With DFT-r2SCAN, we obtain for CsIn3O5 (space group P2/m) a net magnetic moment μ of 0.0 μB per atom.
Calculations on YPS (space group P21/m) with r²SCAN+rVV10 yield a net magnetic moment μ of 0.0 μB per atom.
With DFT-r2SCAN, we obtain for CuAl2-type CuIn2 (space group I4/mcm) a net magnetic moment μ of 0.0 μB per atom.
Calculations on Si2PF11 (space group Cm) with r²SCAN+rVV10 yield a net magnetic moment μ of 0.0 μB per atom.
Calculations on InNbOF4 (space group P21/c) with r²SCAN+rVV10 yield a net magnetic moment μ of 0.0 μB per atom.
Calculations on TiCuIn2 (space group P4/mmm) with DFT-PBE yield a net magnetic moment μ of 0.0 μB per atom.
With r²SCAN+rVV10, we obtain for BiAl2Se4 (space group P4/nnc) a net magnetic moment μ of 0.0 μB per atom.
Calculations on TlBa2TeO6 (space group Fm-3m) with DFT-r2SCAN yield a net magnetic moment μ of 0.0 μB per atom.
Calculations on RbVTeO6 (space group P1) with DFT-r2SCAN (remark: the magnetic order is undecided) yield a net magnetic moment μ of 0.0 μB per atom.
Calculations on K2SrZnBi2 (space group R-3m) with DFT-HSE06 yield a net magnetic moment μ of 0.0 μB per atom.
With r²SCAN+rVV10, we obtain for HgCdGeSe4 (space group I-4) a net magnetic moment μ of 0.0 μB per atom.
With r²SCAN+rVV10, we obtain for LiHg2AlCl6 (space group P1) a net magnetic moment μ of 0.0 μB per atom.
With r²SCAN+rVV10, we obtain for KPd2As2 (space group C2/m) a net magnetic moment μ of 0.0 μB per atom.
With DFT-HSE06, we obtain for InTe (space group R3m) a net magnetic moment μ of 0.0 μB per atom.
With DFT-r2SCAN, we obtain for LuBi2AuO4 (space group P4/mmm) a net magnetic moment μ of 0.0 μB per atom.
Calculations on SrZnH (space group Cmcm) with r²SCAN+rVV10 yield a net magnetic moment μ of 0.0 μB per atom.
With r²SCAN+rVV10, we obtain for KGe5As5P2 (space group Pmc21) a net magnetic moment μ of 0.0 μB per atom.
With r²SCAN+rVV10, we obtain for KSnC3Sb (space group P-3m1) a net magnetic moment μ of 0.0 μB per atom.
Calculations on Ba8(BrO3)(O2)2Br11 (space group Cm) with r²SCAN+rVV10 yield a net magnetic moment μ of 0.0 μB per atom.
Calculations on K3NaPb4O6 (space group R3) with DFT-r2SCAN yield a net magnetic moment μ of 0.0 μB per atom.
Calculations on Ag2Hg5Al4Se12 (space group P21) with r²SCAN+rVV10 yield a net magnetic moment μ of 0.0 μB per atom.
Calculations on K2NiAs2 (space group Cmcm) with r²SCAN+rVV10 yield a net magnetic moment μ of 0.0 μB per atom.
With DFT-r2SCAN, we obtain for ThSb2 (thorium diantimonide) (space group P4/nmm) a net magnetic moment μ of 0.0 μB per atom.
With rev-vdW-DF2, we obtain for WB2Se3S (space group Cm) a net magnetic moment μ of 0.0 μB per atom.